1. CaPb<sub>2</sub>Br<sub>6</sub>, neutral Pb vacancy defect (Vac<sub>Pb</sub>) in a sheet, calculated in a cell of 27 atoms: HSE out-of-plane distance between the outermost atoms 3.429 Å, mean radial shift ⟨Δr⟩ of the defect's first neighbours (negative if inward) 0.112 Å, maximum host-atom displacement 0.477 Å
2. ZnBr<sub>2</sub>, neutral Br vacancy defect (Vac<sub>Br</sub>) in a sheet, calculated in a cell of 36 atoms: r²SCAN out-of-plane distance between the outermost atoms 3.281 Å, mean radial shift ⟨Δr⟩ of the defect's first neighbours (negative if inward) 1.213 Å, maximum host-atom displacement 1.213 Å